First-principles data

monoclinic Ca2CuGa (P2_1/m)
functional: r²SCAN
elastic constant C44: 22.7 GPa
elastic constant C55: 15.8 GPa
elastic constant C66: 16.4 GPa
elastic constant C15: 7.5 GPa
elastic constant C25: -2.1 GPa
elastic constant C35: -8.1 GPa

monoclinic Ti4Nb2Ge3C3 (C2/c)
functional: r²SCAN
mean atoms-in-molecules (AIM) charge on Ti: 1.52 e
mean atoms-in-molecules (AIM) charge on Nb: 1.38 e
mean atoms-in-molecules (AIM) charge on Ge: -0.98 e
mean atoms-in-molecules (AIM) charge on C: -1.97 e

La6MgAg5 (Immm)
functional: r²SCAN
La 5d contribution to N(EF) in states per eV per La atom: 1.15
La 4f contribution to N(EF) in states per eV per La atom: 0.11
Ag 4d contribution to N(EF) in states per eV per Ag atom: 0.072

Y2MgNiO6 (R-3)
functional: r2SCAN+U
me* (∥ ab): 3.9 m0
electron mass parallel to the c-axis: 1.9 m0